DFT results

[r2SCAN] Ba3CaBe2N4 [Amm2, orthorhombic] (remark: doubtful: the cell and its end members may not have kept one structure): enthalpy of mixing ΔH_mix from the I4/mmm end members Ba2BeN2 and Ca2BeN2 = 68.98 meV atom⁻¹